the gas-phase dissociation Sn(vinyl)4 → Sn(vinyl)3 + C2H3 was studied in B2GP-PLYP-D3(BJ)//ωB97X-D3(BJ) (remark: not checked against measurements), where its bond strength (BDE, 0 K) equals 3.27 eV.

Within r2SCAN+rVV10, one K atom on free-standing graphene with a divacancy rebuilt as three pentagons and three heptagons (remark: not checked against measurements) is found to have an out-of-plane migration barrier through the layer from the landing site of 11.99 eV.

Sr-doped monoclinic ZrO2 (P21/c) with Sr on 3.12% of cation sites and charge-compensating vacancies on 1.56% of O sites (in-plane lattice fixed to the polar phase's (001) plane at +1% biaxial strain, most stable orientation of this phase, one Zr31SrO63 special quasirandom structure) was studied in r2SCAN+rVV10 (remark: not checked against measurements), where its shortest cell edge in the pseudocubic setting equals 5.117 Å, its b_pc (a_pc ≤ b_pc ≤ c_pc) equals 5.253 Å and its max(a_pc, b_pc, c_pc) equals 5.334 Å.

the gas-phase dissociative ionization e⁻ + AlH(OEt) → Al(OEt) + H⁺ + 2 e⁻ was studied in PBE0-D3(BJ)//ωB97X-D3(BJ) (remark: not checked against measurements), where its reaction threshold energy from thermochemistry at 0 K equals 15.12 eV.